Calculated properties

With PW91, we obtain for rock salt YbSe a DOS near EF (about ±0.4 eV) of 0.826 states/eV per atom. With WC, we obtain for HfNb₃O₈ (space group #166) a DOS near EF (about ±0.4 eV) of 0.560 states/eV per atom. With DFT-PBEsol, we obtain for Hf7TiC4N4 (space group Pmm2) a DOS near EF (about ±0.4 eV) of 0.192 states/eV per atom. With DFT-r2SCAN, we obtain for a neutral vacant Ge site (next to 4 Hf, 2 Si and 2 Ti) in HfTiSi₃Ge (space group #8) (supercell of 24 atoms) a DOS near EF (about ±0.4 eV) of 0.284 states/eV per atom. Calculations on Fe incorporated on the Ni sublattice (6-fold site) in YNi₅ (space group #191) (10% Fe substitution) with DFT-r2SCAN yield a DOS near EF (about ±0.4 eV) of 0.871 states/eV per atom, a spin polarization near EF of -56.19 %, a M_tot per cell of 6.501 μB and a maximum atom-resolved spin moment of 2.936 μB. With DFT-PBEsol, we obtain for GeSi₄C (space group #156) a DOS near EF (about ±0.4 eV) of 0.136 states/eV per atom. With optB88-vdW, we obtain for F substituting for O (6-fold site) in NaTi2O3 (space group P-3m1) (8.33% F) a DOS near EF (about ±0.4 eV) of 0.426 states/eV per atom. With DFT-PBEsol, we obtain for FeCo₂Ni (space group #25) a DOS near EF (about ±0.4 eV) of 1.097 states/eV per atom, a spin polarization near EF of -40.67 % and a maximum atom-resolved spin moment of 2.417 μB. Calculations on a neutral In interstitial in ScInAlAs3 (space group P3m1) (24-atom cell) with DFT-PBEsol yield a DOS near EF (about ±0.4 eV) of 0.312 states/eV per atom. With DFT-r2SCAN, we obtain for Bi incorporated on the Nb sublattice in TaNb₂N₃ (space group #187) (doped at 1 in 8, biaxially strained by +1.5% in the (0001) plane) a DOS near EF (about ±0.4 eV) of 0.179 states/eV per atom. Calculations on Ta₄Nb₂N₃ (space group #12) with rev-vdW-DF2 yield a DOS near EF (about ±0.4 eV) of 0.400 states/eV per atom. Calculations on neutral H in an interstitial position in SnGe₅ (space group #156) (supercell of 24 atoms) with DFT-r2SCAN (remark: doubtful) yield a DOS near EF (about ±0.4 eV) of 0.138 states/eV per atom. Calculations on P incorporated on the N sublattice (site 6 of 6) in Hf₂ZrTa₃N₆ (space group #156) (substituted fraction x = 1/24) with r2SCAN+rVV10 yield a DOS near EF (about ±0.4 eV) of 0.283 states/eV per atom. Calculations on Y incorporated on the Zr sublattice in C15 ZrNi₂ (substituted fraction x = 1/8) with DFT-PBE yield a DOS near EF (about ±0.4 eV) of 1.013 states/eV per atom. With DFT-r2SCAN, we obtain for a neutral vacant S site in TiS (space group #187) (supercell of 36 atoms) (remark: doubtful: the average over energy may be far from the value at the Fermi level itself, and can even change the other way) a DOS near EF (about ±0.4 eV) of 0.350 states/eV per atom. Calculations on N substituting for O (next to 1 Fe) in Sr2FeO3F (space group P4/nmm) (16.7% N) with DFT-PBE (remark: doubtful) yield a DOS near EF (about ±0.4 eV) of 0.295 states/eV per atom and a spin polarization near EF of -36.42 %.